DFT results

## triclinic iridium ditelluride
optB88-vdW results
density of states within about 0.4 eV of the Fermi level: 0.443 states/eV per atom

## Sc2ZrTi3Mn2P4 (space group Cm, monoclinic)
LDA results
remark: doubtful: it includes the strain energy of another functional's geometry
energy of mixing from Sc2Zr3Ti3P4 and Sc2Ti3Mn3P4 in the Pmm2 structure: 11.81 meV/atom

## Hf4Si4TeS3 (space group I4mm)
PET-OMat-S (machine-learned potential) results
remark: doubtful: it relaxed to a cell whose proportions differ from the given one's by over 8%
energy of formation: -1.01 eV per atom

## Ti3IrO (space group I4/mcm), neutral Ti vacancy (14-fold site), 30-atom cell
r2SCAN results
mean outward shift of the defect site's first shell of neighbours: 0.008 Å
largest shift of a host atom: 0.100 Å

## Ca2FeN2 (space group C2/m, monoclinic), (001)-oriented surface, 16.9 Å thick
HSE06 results
remark: not the ground state
largest spin moment on one atom: 2.693 μB

## B1 magnesium monoxide, Sn substitutional on Mg (SnMg), 1 out of 16
SevenNet-0+D3(BJ) (machine-learned potential) results
substitution energy: 6.28 eV

## MgRuGa (space group I4mm), (110) surface, 6.7 Å film
HSEsol+SOC results
calculated band gap: 0.00 eV

## SrMg2F6 (space group P-31m, trigonal), (11-20)-oriented surface, 5.2 Å thick
HSEsol results
calculated smallest direct gap: 8.344 eV